a free-standing (001) film of 6 cation layers cut from polar orthorhombic (Pca21) Hf0.5Zr0.5O2, polar axis c, Hf and Zr in alternate planes, 1×2 cell, with 2 × (OH⁻ added on the positive face and H⁺ added on the negative face), doped with 1 Mg for Hf and 1 O vacancy per 53 Å² cell, dopants in the outermost cation layer at the polarization's negative face
functional: r²SCAN+rVV10
remark: this method missed its lab check; includes a lasting rearrangement of the host; the doped film is only metastable with the dopants in the middle; includes a rearrangement of a face with the dopants in the middle
segregation energy relative to the film centre, negative if favourable: -1.228 eV per Mg